DFT results

According to r2SCAN meta-GGA, Ba<sub>3</sub>CuTi<sub>2</sub>O<sub>8</sub> in C2/m has a ρ<sub>calc</sub> of 5.36 g/cm^3. According to r2SCAN meta-GGA, NbCrCo in Amm2 has a ρ<sub>calc</sub> of 8.45 g/cm^3. At the r2SCAN meta-GGA level, Sc3CuAl in Cmcm shows a ρ<sub>calc</sub> of 3.78 g/cm^3. At the r2SCAN meta-GGA level, Sr<sub>2</sub>ScNbO<sub>6</sub> in C2/m shows a ρ<sub>calc</sub> of 5.18 g/cm^3.